DFT results

| compound | case | method | remark | isotropic ¹⁷O hyperfine coupling [MHz] | principal ¹⁷O hyperfine value (smallest in size) [MHz] | principal ¹⁷O hyperfine value (middle in size) [MHz] | principal ¹⁷O hyperfine value (largest in size) [MHz] |
|---|---|---|---|---|---|---|---|
| InGaZnO4 (amorphous) | O atom (neighbours Ga at 1.84 Å (which has 4 O), In at 2.17 Å (6 O), In at 2.21 Å (4 O); 2.61 Å from the defect) at an O vacancy (charge +1; the missing O was bonded to 3 In and 1 Ga; nearest metals In at 2.0 Å, In at 2.1 Å, In at 2.4 Å, Ga at 2.4 Å and Ga at 2.9 Å) | HSE06 on r²SCAN geometries | not checked against measurements; a learned potential made the glass; this form is never the stable one in HSE06 | -57.5 | -47.4 | -47.6 | -77.5 |